CsCl-type RuSi, (110) face, film 8.2 angstroms in thickness by DFT-LDA => electronic density of states near the Fermi level (within about 0.2 eV) 0.491 states/eV per atom